With phonons alone in r2SCAN, at 300 K, we obtain for ErRh2B2C (No. 139) a conduction-electron mean free path at room temperature calculated with r2SCAN plus any correction for spin-orbit interaction of 7.6 nm and a phonon-limited electrical resistivity at room temperature of 19.41 micro-ohm cm.